DFT-HSE06 gives a Si dangling bond (backed by three N) with the Si replaced by P, near the interface of Si3N4 on the polar faces of Al0.25Ga0.75N (interface 2 between Al0.25Ga0.75N (N face, (000-1)) and amorphous Si3N4, 1.0 Å into the Si3N4) (remark: one site in one model; this method missed its lab check) an isotropic P-31 hyperfine coupling of the atom with the most spin at charge state +1 of 1955.7 MHz.

DFT-HSE06 gives P on Si's site with added H near the interface of nitrided SiO2 on 4H-SiC(11-20) (2.2 Å into the 4H-SiC from interface 1) (remark: one site in one model; its depth differs with its charge; this method missed its lab check) an isotropic P-31 hyperfine coupling of the atom with the most spin at charge state +1 of 1371.3 MHz.